Mn-doped, O-deficient tetragonal HfO2 (P42/nmc) with Mn on 6.25% of cation sites and compensating vacancies on 3.12% of O sites, fully relaxed Hf30Mn2O62 supercell, one special quasi-random structure
functional: r2SCAN+rVV10
remark: the tetragonal cell is distorted, and is tetragonal only on average
average Born effective charge of Mn: 2.49 e
average Born effective charge of Hf: 5.20 e
average Born effective charge of O: -2.60 e